Simulation summary

HSE06 predicts that LaAsO₄ (lanthanum orthoarsenate) (I4₁/amd, tetragonal) ((001)-plane biaxial strain: -1%) has an atomic volume of 14.8 Å³/atom.

PET-OMat-S (machine-learned potential) predicts that Ag₁₂Ga₃Sn (P4/mmm, tetragonal) has a B_0 of 78 GPa.

r2SCAN gives CaAg₂GeS₃Se (P2₁, monoclinic) an atomic volume of 23.9 Å³/atom.

PET-OMat-S (machine-learned potential) predicts that Pt2Mg3 (P-3m1) (remark: without LO-TO splitting) has a highest-frequency Γ mode without LO–TO splitting of 296 1/cm.

PBEsol predicts that AlZn₂SbO₆ (R3, rhombohedral) has a B_0 of 202 GPa.

r2SCAN predicts that Ni5CuAl4 (P4/mmm) (on the lattice of Ni5CuGa4) has an average distance from each atom to its closest neighbor of 2.470 Å and an average distance from the Al site to its first coordination shell of 2.584 Å.

r2SCAN predicts that Mg₂Y₃Tl (P-3m1, trigonal) has a density of 5.301 g/cm3, an average distance from each atom to its closest neighbor of 3.203 Å, a unit-cell edge length a of 5.351 Å, a c lattice constant of 6.564 Å and a ⟨d⟩ from the Tl site to its 8 NNs of 3.273 Å.

PBEsol+D3(BJ) gives BaAu2Si (P63/mmc) (remark: doubtful: the average over energy may be far from the value at the Fermi level itself, and can even change the other way) a density of states N(E) averaged over approximately E_F ± 0.2 eV of 0.453 states/eV per atom.